At the RPBE level, a Si dangling bond (backed by two Si and one Ge, a centre of the Pb family) near the interface of SiO2 layer on Si0.5Ge0.5(001) strained to match silicon in-plane (0.9 Å into the Si0.5Ge0.5 from interface 1, total charge 0, reaction: Si• + HF → Si-F + H) (remark: one path at one site in one model; the released atom ends up bonded, not free; an end point may not be fully relaxed; more than one step, with one saddle converged; not checked against measurements) shows a saddle-point energy relative to the neutral dangling bond and HF at infinite separation of 1.30 eV.
At the G0W0@ωB97X-D3(BJ)//ωB97X-D3(BJ) level, gaseous [InF3]2 (name: indium trifluoride dimer) shows a binding energy of occupied level 1, counted from the highest, with levels of like energy grouped of 14.6 eV.
According to G0W0@ωB97X-D3(BJ)//ωB97X-D3(BJ), gaseous GaMe2(Me-amd) (name: (N,N'-dimethylacetamidinato)dimethylgallium) (remark: not checked against measurements) has a binding energy of occupied level 2, counted from the highest, with levels of like energy grouped of 9.2 eV, a binding energy of occupied level 3, counted from the highest, with levels of like energy grouped of 9.8 eV, a binding energy of occupied level 4, counted from the highest, with levels of like energy grouped of 10.8 eV, a binding energy of occupied level 5, counted from the highest, with levels of like energy grouped of 11.8 eV, a binding energy of occupied level 6, counted from the highest, with levels of like energy grouped of 13.1 eV and a binding energy of occupied level 7, counted from the highest, with levels of like energy grouped of 13.2 eV.
At the DFT-HSE06 level, complex of one oxygen vacancy and 2 hydrogen atoms near the a-SiO2/a-InGaZnO4 interface (d_int = 3.1 Å (in a-InGaZnO4, from interface #2)) (remark: one site in one model; a lower structure may be missing; not checked against measurements) shows a binding energy of 2 H relative to free atoms (positive = bound), in charge state +2 before and after of 5.68 eV.
At the r2SCAN molecular dynamics level, the recoil ejection of O from the surface of pristine amorphous HfO2 surface (O atom 2.20 Å below the topmost atom, with 4 O-Hf bonds to the surface, 11.48 eV recoil along the outward surface normal, 1.19 nm² cell, 0 K, single trajectory) (remark: a learned potential made the glass) shows a rise in potential energy 48.05 fs into the simulation of 9.35 eV, a rise in potential energy 61.43 fs into the simulation of 9.70 eV and a rise in potential energy 73.87 fs into the simulation of 10.05 eV.
According to rev-vdW-DF2, an ordered monolayer of the phosphonic acid C10H6F17O3P (R-PO(OH)2 → RPO3* + H2, R = 1H,1H,2H,2H-perfluorodecyl) on unmodified aluminum (111) (3.63 molecules/nm², 1 per cell) (remark: not checked against measurements) has a substrate work function before coating of 4.30 eV.
At the LAK ΔSCF on r2SCAN geometries level, an O atom (of a hydroxyl; neighbours Zn at 2.00 Å (which has 5 O), In at 2.24 Å (6 O), In at 2.32 Å (6 O); H at 0.990 Å; 0.99 Å from the defect) at interstitial H (charge +1; as a hydroxyl; nearest metals Zn at 2.5 Å, In at 2.8 Å, In at 2.9 Å, In at 3.0 Å and In at 3.0 Å) in amorphous In-Ga-Zn-O (In:Ga:Zn = 10:1:1) (remark: a learned potential made the glass; the structure isn't a minimum in HSE06; includes a lasting rearrangement of the glass; without the cell's charged background, about 0.2 eV higher per unit of positive charge) shows a ΔBE(O 1s) relative to the O mean in the defect-free film of 1.46 eV.
According to ωB97M-V/SMD//B3LYP-D4, the initial transition state for cleaving the Si-Si bond of SiH(SiH3)2-SiH3 (cluster model of Si) with aqueous F⁻ (no further explicit waters, etchant at 1 mol/L, associative path; at this point: Si-F forms) has a Wiberg bond order between the central Si and the leaving Si of 0.99, an IAO atomic charge at the Si centre of 0.13 e, an IAO charge q(Si) of the leaving atom of 0.42 e and a Wiberg bond index (WBI) for the incipient Si–F bond of 0.12.
At the HSE06-D3(BJ)//r2SCAN+rVV10 level, the reaction O-H* + ZnEt2 → O-ZnEt* + C2H6 (first ligand exchange) on hydroxylated MgO(111), with 13.1 bridging OH per nm² (0.91 nm² supercell) (remark: r2SCAN+rVV10 missed its lab check on barriers) shows a barrier height ΔE‡ referenced to the adsorbed reactant state of 0.74 eV, a ΔETS (vs. separated reactants) of -0.16 eV, a reverse activation energy relative to the adsorbed products of 1.65 eV and an overall energy barrier including desorption (largest rise from any state to a subsequent one) of 0.74 eV.
At the r2SCAN+rVV10 on rev-vdW-DF2 geometries level, an ordered monolayer of the phosphonic acid C2H7O3P (R-PO(OH)2 → RPO3H* + ½ H2, R = ethyl) on bare RuAl(110) (remark: this kind of calculation missed its lab check; r2SCAN+rVV10's magnetism here may be an artefact) shows a preferred areal density based on per-molecule energy (3.19 versus 3.99) of 3.99 molecules/nm².
According to DFT-PBEsol, wurtzite ZnO with S on 4.17% of the anion sites (stress-free, Zn48O46S2 cell, uniform polarization reversal through the layered hexagonal structure) (remark: the same calculation in r2SCAN+rVV10 missed its lab check; real films switch at far lower fields) has a forward intrinsic coercive field (maximum-slope estimate from the switching path) of 21.2 MV/cm and an intrinsic Ec from the steepest slope of the path (backward) of 21.2 MV/cm.
At the DFT-r2SCAN level, O on Si's site at the coherent twin boundary on (111) in Si (space group Fd-3m) (charge 0) shows a net atomic charge of O from Bader analysis, site nearest the fault plane of -1.70 e, a d_min(O–X) at the site nearest the fault plane, X = any neighboring atom of 1.692 angstrom, a Bader charge of O far from the fault of -1.71 e, a distance between O and its closest neighboring atom, far from the fault of 1.687 angstrom and a relaxation volume Ω_rel in the bulk-like region distant from the fault of -12.1 Å^3.
At the PBE0-D3(BJ)//ωB97X-D3(BJ) level, the homogeneous gas reaction RhH(PF3)4 + CH3 → Rh(PF3)4 + CH4 (abstraction route) (remark: the same calculation in ωB97M-V missed its lab check on transition metals' reaction enthalpies) shows a 298 K reaction enthalpy of -117.5 kJ mol⁻¹.
At the RPBE on rescaled r2SCAN geometries level, an isolated 0.84 nm thick (100) slab of ScAl (space group Pm-3m, No. 221) (5-atomic-layer slab with two Al-terminated surfaces) shows a DOS at EF of 0.472 states/(eV atom).
According to DFT-r2SCAN, a freestanding 0.94-nm-diameter nanowire oriented along the [001] direction of Al3Hf (space group I4/mmm, No. 139) (tI8 D0₂₂ lattice, 36 atoms per period, as Al27Hf9, at 300 K, current parallel to the wire) (remark: not checked against measurements; partly reconstructed from the ideal cut; a lower structure may have been missed; very sensitive to the Fermi level) has a G_ball (ΔEF = -0.2 eV) of 2.27 G₀, a G_ball (ΔEF = -0.1 eV) of 2.22 G₀, a G_ball (ΔEF = +0.1 eV) of 0.790 G₀ and a G_ball (ΔEF = +0.2 eV) of 1.51 G₀.
At the PBEsol ΔSCF on r2SCAN+rVV10 geometries level, a surface O atom (bonded to Si, and to Ta of the adsorbate; 0.3 Å below the adsorbate-free surface's top heavy atom) beside the adsorbed product of the step O-TaCl4* + NH3 → O-TaCl3(NH2)* + HCl (earlier: TaCl5 binds at O-H and loses Cl as HCl) on (101) face of alpha-cristobalite SiO2 carrying 4.9 hydroxyls per square nanometre as single silanols (at a coverage of 0.61/nm²) (remark: its lab check passed, but had no case like this; the product may have lower forms) shows an O 1s binding energy (referenced to the vacuum level of the adsorbate-free surface, calibrated to one measured line) of 537.50 eV and an O 1s relative binding energy (substrate line set to zero) of -0.44 eV.
At the r2SCAN ΔSCF on r2SCAN+rVV10 geometries level, a surface Ti atom (bonded to 9 Ti, and to O, F and C of the adsorbate; level with the adsorbate-free surface's top heavy atom) beside reacted hexafluoroacetylacetone (enol) (split into C5HF4O2 (on Ti), 2 × F (on Ti) and H (on Ti)) on Ti(0001) (clean surface) (at a coverage of 0.84/nm²) (remark: its lab check passed, but had no case like this; other products may be lower) shows a Ti 2p3/2 core-level binding energy relative to EF (calibrated against one experimental peak) of 454.02 eV, a Ti 2p3/2 relative binding energy (substrate line set to zero) of 0.29 eV, an initial-state component of the Ti 2p3/2 binding energy shift with respect to the substrate line of 0.44 eV and a final-state term of ΔEB(Ti 2p3/2) relative to the substrate peak of -0.15 eV.
According to r2SCAN on HSE06 geometries, C replacing O complexed with Ge replacing Ga in beta-Ga2O3 (space group C2/m, No. 12) (charge 0, spin 1/2, on the Ga site with 4 O at a mean 1.84 Å and the O site with 3 Ga at a mean 1.87 Å, about C1 symmetry, nucleus: Ga with 3 O at 1.85 to 1.90 Å and 1 C at 1.89 Å, 1.89 Å from the atom with the most spin) (remark: the isotropic part lacks core polarization; in a test radical the isotropic part was over 25% off the all-electron value) has an A_iso(⁶⁹Ga) of -181 MHz and a ⁶⁹Ga anisotropic hyperfine parameter b (A∥ = a + 2b) of 5.74 MHz.
At the r2SCAN on r2SCAN+rVV10 geometries level, a Si atom (bonded to 3 Cl and Si) of intact adsorbed Si2Cl6 on (0001) surface of β-Si3N4 with OH and NH coverages of 6.0 and 6.0 nm⁻² (at a coverage of 0.67/nm²) (remark: the surface is metastable, as it has a lower form; partly dissociated, with a bond stretched by over 18%; a bond of the surface opens) shows a Bader atomic charge q(Si) in the electronic ground state of 2.19 e, a Si Bader charge (core-hole state, incl. hole charge) of 1.40 e and an increase in the adsorbate's Bader electron population with the core hole (an overestimate of the charge transfer) of 0.10.
According to r2SCAN on HSE06 geometries, Co replacing Si in zinc blende SiC (3C polytype, charge 0, spin 1/2, about Cs symmetry, nucleus: Co with 4 C at 1.93 to 1.94 Å, part of the defect and with the most spin) has a local spin population from Voronoi analysis of 0.807 electrons.
According to rev-vdW-DF2, CoCp2 adsorbed on bare Pt(111) (coverage 0.94 per nm², intact) (remark: partly dissociated, with a bond stretched by over 18%) has a min. d(Co–Pt), adsorbate Co to surface Pt of 2.44 angstrom.
According to r2SCAN+rVV10, a shorted metal-ferroelectric-metal structure of Pca2_1 HfO2(111) with Ru(0001) as top and bottom electrodes (6 cation planes thick, hcp Ru strained to fit the film, abrupt single-domain model, polarization counted from cubic fluorite, with 1 O removed for each outermost cation at its top interface, polarized away from the top interface, planes counted from the interface that the polarization points away from) (remark: not checked against measurements) has an avg. cation Bader charge, cation plane no. 1 of 2.12 e, an avg. cation Bader charge, cation plane no. 2 of 2.65 e, an avg. cation Bader charge, cation plane no. 3 of 2.66 e, an avg. cation Bader charge, cation plane no. 4 of 2.66 e, an avg. cation Bader charge, cation plane no. 5 of 2.66 e and an avg. cation Bader charge, cation plane no. 6 of 2.51 e.
At the harmonic transition-state theory on rev-vdW-DF2 level, the reaction Ir(CH2CH)(C2H4)(acac)* → Ir(CH2CH)(acac)* + C2H4* on Ir(100) (acac: acetylacetonate) (remark: this method missed its lab check on barriers; DFT didn't follow the whole path) shows a log10(kf/s⁻¹) at 200 °C of 6.9, a log10(kf/s⁻¹) at 300 °C of 7.9, a log10(kf/s⁻¹) at 400 °C of 8.7 and a 300 °C reverse rate constant per site at unit coverages, log10(k/s⁻¹) of 6.9.
According to ωB97X-D3(BJ), the pre-reaction complex of the gas-phase ligand exchange MoI4 + SiH3N(CH3)2 → Mo(N(CH3)2)I3 + SiH3I (2S+1 = 3) has a r(Si–I) for the bond made in the reaction of 3.47 angstrom and a bond order (Mayer) of the Si–I bond formed on going from reactants to products of 0.05.
At the DFT-r2SCAN level, an In atom (bonded to 5 O; 3.88 Å from the defect) at an O vacancy (charge +2; the missing O was bonded to 2 In and 1 Ga; nearest metals Ga at 2.0 Å, In at 2.0 Å, In at 2.5 Å, In at 3.4 Å and In at 3.4 Å) in non-crystalline In-Ga oxide of metal composition In:Ga = 2:1 (remark: not checked against measurements; a learned potential made the glass; without the cell's charged background, about 0.2 eV higher per unit of positive charge; with the core hole its sign may differ) shows an In 1s BE shift (initial state only) vs. mean In BE of the defect-free film of 0.39 eV and a defect-induced initial-state shift in the In 1s binding energy of the same atom of 0.06 eV.
At the LC-ωPBE-D3(BJ)/SMD//B3LYP-D4 with no outer waters level, the aqueous conversion of [CeBr(H2O)8]³⁺ (tricapped trigonal prismatic, singlet) to [CeBr(H2O)7]³⁺ (square antiprismatic, singlet) (equation balanced using liquid H2O) (remark: not checked against measurements) shows a ΔG° at 25 °C of -3.8 kJ mol⁻¹.
According to r2SCAN on r2SCAN+rVV10 geometries, the reaction Si-O + NH3 → Si-NH2 + H-O of one molecule with one Si-O bond in amorphous Si30B8O72 (borosilicate glass, 4 B : 15 Si) (one typical bond, r = 1.61 Å, θ(Si–O–Si) = 153°, nearest neighbors of attacked Si: 4 O, of leaving O: 2 Si) (remark: barely checked against measurements; the glass is a bond-switching model; other bonds change too; probably about 0.2 eV too low, to judge by coupled cluster on molecules; includes the molecule's move from another atom, where it may react more easily) has an activation energy Ea from the lowest-energy pre-reaction state at the bond of 2.28 eV.
At the LAK on r2SCAN geometries level, an H atom (of a hydroxyl; nearest O at 1.007 and 1.57 Å; its O has In at 2.26 Å (which has 6 O), In at 2.30 Å (5 O), In at 2.33 Å (6 O)) at interstitial H (charge +1; as a hydroxyl; nearest metals In at 2.6 Å, In at 2.7 Å, In at 2.8 Å, In at 2.9 Å and In at 3.0 Å) in non-crystalline In-Zn oxide of metal composition In:Zn = 5:1 (remark: such values missed their lab check, which had only other elements; a learned potential made the glass) shows a ²H QCC (C_Q) of 0.173 MHz and an asymmetry parameter of the nuclear quadrupole interaction of 0.04.
At the DFT-PBEsol level, diffusion of Ta-site Ag via Ta vacancies in Ta (space group Im-3m, No. 229) (path: the lowest for long-range travel) shows a migration energy barrier of 1.02 eV.
At the r2SCAN-D4/SMD//B3LYP-D4 level, the aqueous oxidation of the Si-Si bond of Si(OH)3-SiH2BH3⁻ (a cluster model of boron-doped silicon) by HO2⁻ (1 M etchant, +3 explicit H2O, multi-step oxidation) (remark: this method missed its lab check; the change with temperature is unreliable; continuum solvation is poor at so high a charge) shows a log10 of the Eyring rate constant per bond (s⁻¹) at 80 °C and 1 M etchant of 4.0.
At the DFT-r2SCAN level, an O atom (bonded to 3 Ga; 3.07 Å from the defect) at an O vacancy (charge 0; the missing O was bonded to 2 In and 1 Ga; nearest metals In at 1.7 Å, In at 1.9 Å, Ga at 2.6 Å, Ga at 3.1 Å and Ga at 3.4 Å) in amorphous In-Ga-Zn-O (In:Ga:Zn = 3:2:1) (remark: such values missed their lab check; a learned potential made the glass) shows an electric quadrupole coupling constant C_Q of the O-17 nucleus of 5.11 MHz and an asymmetry parameter of the nuclear quadrupole interaction of 0.43.
At the HSE06 on r2SCAN geometries level, an O atom (bonded to 3 In and 1 Zn; to 3 In without the defect; 3.39 Å from the defect) at interstitial H (charge +1; as a hydroxyl; nearest metals In at 2.6 Å, Ga at 2.7 Å, In at 2.7 Å, In at 2.8 Å and In at 2.8 Å) in amorphous In-Ga-Zn-O (In:Ga:Zn = 3:1:1) (remark: such values missed their lab check; a learned potential made the glass) shows an electric quadrupole coupling constant C_Q of the O-17 nucleus of -2.97 MHz.